Computed values

formula, space group, system, functional, remark, result
Ga₄W, "Im-3m, #229", "neutral vacancy on the Ga sublattice (VGa), 40-atom cell", B3LYP, "doubtful: the moment doesn't fit the electron count, so bands are partly filled on this k-mesh", computed E_LUMO − E_HOMO 0.000 eV; total magnetization of the cell 0.750 μB; maximum atom-resolved spin moment 0.086 μB
ordered PtS₁.₅Se₀.₅, "Cm, #8", "two-dimensional (2D) nanosheet, 1 layer", r2SCAN+D3(BJ)+SOC, -, cleavage energy 0.43 J/m^2
Cu₄Pt₃, "R3, #146", -, r2SCAN meta-GGA, -, density of electronic states g(E) within roughly 0.4 eV on either side of the Fermi level 0.623 states/eV per atom
C₃N₆Y₂, "C2/m, #12", "Al-on-C substitution (AlC) (site 1 of 2), 1 in 9", r2SCAN meta-GGA, -, substitutional energy 1.85 eV
AgCu₃Ti₂, "P3m1, #156", -, r2SCAN meta-GGA, -, density of electronic states g(E) within roughly 0.2 eV on either side of the Fermi level 0.815 states/eV per atom
CN₂Ti₆(001) slab, "P4₂/mnm, #136", 9.1 Å film, r2SCAN meta-GGA, -, density of electronic states g(E) within roughly 0.2 eV on either side of the Fermi level 0.799 states/eV per atom
ordered Mg₀.₂₅Cd₀.₅Zn₀.₂₅Se, "P-42m, #111", -, DFT (PBEsol), -, computed maximum bandgap in the neighbourhood of the Fermi energy 1.076 eV; computed E_LUMO − E_HOMO 1.076 eV
La2Pd3ZnSn4, C222, "Ag substituting for Pd (5-fold site), 1 in 9", DFT (PBEsol), -, density of electronic states g(E) within roughly 0.4 eV on either side of the Fermi level 0.439 states/eV per atom
KNa2CrO4, I-42m, "(100) surface, 14.4 Å film", HISS, -, computed band-gap energy 3.20 eV
PtSeTe, P3m1, -, r2SCAN+rVV10, -, unit-cell edge length a 3.901 Å; unit-cell parameter c 20.72 Å
Eu₂O₂S, "P-3m1, #164", -, PBEsol+U, -, maximum atom-resolved spin moment 5.934 μB
AgF₆V, "P4₂/mcm, #132", "neutral vacancy on the F sublattice (v(F)) (site 2 of 2), 32-atom cell", HSE06 hybrid DFT, doubtful, computed maximum bandgap in the neighbourhood of the Fermi energy 1.570 eV
BaLaTe2, P4/mmm, "Se substituting for Te (next to 4 Ba and 2 La), 1 in 16", DFT-LDA, doubtful: it includes the strain energy of another functional's geometry, substitutional energy -0.62 eV
CCoN₂, "P6₃/mmc, #194", "neutral C on the N site (CN), 32-atom cell, from the pure elements", DFT (PBEsol), doubtful, E_form 1.10 eV
Mn₂Pt₉W, "P4/mmm, #123", "neutral vacancy on the Pt sublattice (VPt) (site 1 of 4), 24-atom cell, from the pure elements", r2SCAN meta-GGA, -, E_form 1.58 eV
Ge₃Ti₄W(101) slab, "I4/mcm, #140", 6.8 Å film, DFT (PBEsol), -, γ_surf 2.13 J/m^2
Sc₅Si₃(101) slab, "I4/mcm, #140", 4.8 Å film, DFT (PBEsol), -, γ_surf 1.46 J/m^2
AlAs₃Ga₂, "Cc, #9", "neutral vacancy on the As sublattice (VAs) (site 2 of 3), 48-atom cell", DFT-LDA, -, computed maximum bandgap in the neighbourhood of the Fermi energy 0.306 eV; computed E_LUMO − E_HOMO 0.000 eV
AuGaSc, "P6₃/mmc, #194", -, PET-OMat-S (machine-learned potential), -, c44 34.27 GPa; VRH Poisson's ratio 0.303; polycrystalline longitudinal sound velocity 4.141 km s⁻¹; S-wave velocity of the polycrystalline material 2.201 km s⁻¹; Θ_D (elastic) 276.8 K
Al₄Au₃GeLa₂, "P-4m2, #115", "neutral La self-interstitial (Laᵢ), 30-atom cell", HISS, -, density of electronic states g(E) within roughly 0.4 eV on either side of the Fermi level 0.265 states/eV per atom
Rh₃VY₂, "R-3m, #166", -, optPBE-vdW, -, volume 18.0 Å^3/atom
BiCl₆CuTl(100) slab, "C2, #5", 3.5 Å film, PET-OMat-S (machine-learned potential), -, γ_surf 0.14 J/m^2
Al₅LaNi₂(010) slab, "Immm, #71", 10.5 Å film, r2SCAN meta-GGA, -, density of electronic states g(E) within roughly 0.2 eV on either side of the Fermi level 0.381 states/eV per atom
C38-type AlGeMn, -, "Cu-on-Mn substitution (CuMn), 1 in 8", DFT-LDA, doubtful: it includes the strain energy of another functional's geometry, substitutional energy 0.75 eV
SmC₃O₆H₃, "R3m, #160", -, v2-sregTM, -, density of electronic states g(E) within roughly 0.4 eV on either side of the Fermi level 0.324 states/eV per atom; spin polarization ratio near the Fermi energy 99.84 %; maximum atom-resolved spin moment 4.903 μB
Al₄Ir₃La₂Pd, "P-4m2, #115", "Au-on-Pd substitution (AuPd), 1 in 4", HSE06 hybrid DFT, -, density of electronic states g(E) within roughly 0.4 eV on either side of the Fermi level 0.510 states/eV per atom
ordered TaW₀.₂₅Mo₀.₇₅, "Pmmm, #47", "neutral vacancy on the Ta sublattice (VTa) (next to 4 Mo and 4 W), 32-atom cell", DFT-LDA, -, density of electronic states g(E) within roughly 0.4 eV on either side of the Fermi level 0.810 states/eV per atom
kesterite BeCu₂Se₄Sn, -, "Pb-on-Sn substitution (PbSn), 1 in 4", SG4, -, substitutional energy 0.74 eV
Ag₃In, "C2/m, #12", "Pb-on-In substitution (PbIn), 1 in 8", WC, doubtful: it includes the strain energy of another functional's geometry, substitutional energy 0.75 eV
AlBIn₂Sb₄, "Pmm2, #25", "Si-on-B substitution (SiB), 1 in 4", r2SCAN meta-GGA, -, unit-cell edge length a 4.399 Å; lattice constant b 8.673 Å; unit-cell parameter c 6.208 Å; mean dopant–neighbour distance over the 4 closest atoms 2.690 Å; volume change per atom 2.191 %
Pb₂Se₃Tl₂, "P-1, #2", "Bi-on-Pb substitution (BiPb), 1 in 8", rMS-RPBEl, doubtful: it includes the strain energy of another functional's geometry, substitutional energy 0.85 eV
PtSrZn, "P4/nmm, #129", -, v2-sregTM, -, density of electronic states g(E) within roughly 0.4 eV on either side of the Fermi level 0.380 states/eV per atom